Crystal & Space group & Functional & Density [g/cm³] & E$_{compound}$ − E$_{competing}$ phases [meV/atom] & Atomization energy per atom [eV/atom] & N(E$_F$) [per eV per atom] \\
\hline
Fe9Zn & P4/mmm & r2SCAN & 7.91 & 16 & 4.33 & 0.64 \\